{"formula": "Sn3TeSeS4", "case": "sheet", "xc": "PBEsol+D3(BJ)", "energy of mixing from Sn3Se2S4 and Sn3Te2S4 as such sheets [meV/atom]": 3.462}